DFT results

- BaIrPb [P4/nmm], at 8 GPa: optB86b-vdW volume 25 Å³ per atom
- hexagonal zirconium tantalum silicide (ZrTaSi) [P-62m]: r2SCAN volume 18 Å³ per atom